Calculated properties

Task: estimate the DFT-HSE06 result for a neutral Au vacancy in AuAg5In2 (space group Pbam) (32-atom cell).
Answer: density of states within about 0.4 eV of the Fermi level 0.257 states/eV per atom

Q: What does r²SCAN+D3(BJ) give for a nanosheet of In₃SeF₇ (space group P3m1) (1 layer)?
A: The formation energy is -2.3 eV/atom.

Q: What does LDA (VWN) give for Zn substituting for Al in AuAl (space group Pnma) (25% Zn)?
A: The density of states within about 0.4 eV of the Fermi level is 0.234 states/eV per atom.

Task: estimate the DFT-PBEsol result for silver-site cadmium (Cd_Ag) in RhAgTe₄ (space group P2/m) (1 in 4).
Answer: substitution energy -0.2 eV

Q: What does r²SCAN+D3(BJ)-ATM give for a (100) slab of BaIn₂Te₄ (space group I422) (12.7 Å film)?
A: The ionization energy is 5.7 eV.

Task: estimate the DFT-PBEsol result for nitrogen-site carbon (C_N) (next to 1 Ga and 3 In) in ordered In₀.₅Ga₀.₅N (space group R3m) (1 in 14).
Answer: substitution energy 3.5 eV

Task: estimate the PBEsol+D3(BJ) result for aluminum-site indium (In_Al) (site 1 of 3) in ordered Ga₀.₆₂₅Al₀.₃₇₅As₀.₈₇₅Sb₀.₁₂₅ (space group Pm) (1 in 6) (remark: doubtful: it includes the strain energy of another functional's geometry).
Answer: substitution energy 0.5 eV

Task: estimate the DFT-PBEsol result for a neutral oxygen monovacancy (V_O) (next to 2 Ca and 4 Sr) in ordered Sr₀.₇₅Ca₀.₂₅O (space group Pm-3m) (32-atom cell, from the pure elements).
Answer: formation energy 6.5 eV